First-principles data

formula & space group & system & theory & remark & isotropic ¹³C hyperfine coupling constant [MHz] & b(¹³C) (where A∥ = a + 2b) [MHz] & Voronoi spin population of the atom [electrons] \\
\hline
4H-SiC & P63mc & Be on Si's site next to Mg on Si's site, 4H polytype, charge -1, spin 1/2, on the hexagonal site of Si and the hexagonal site of Si, about C1 symmetry, nucleus: C with 3 Si at 1.86 to 1.91 Å, 5.5 Å from the atom with the most spin & DD-PBE0 on HSE06 geometries & may be spin-contaminated & -23.5 & -14.4 & -0.154 \\
diamond (C) & - & aluminum on a lattice site adjacent to beryllium on a lattice site (Al(C)–Be(C)), charge 0, spin 1/2, about Cs symmetry, nucleus: C with 3 C at 1.51 to 1.58 Å, 1 Be at 1.64 Å and 1 Al at 2.17 Å, 4.11 Å from the atom with the most spin & DD-PBE0 on HSE06 geometries & - & 9.06 & 4.39 & 0.032 \\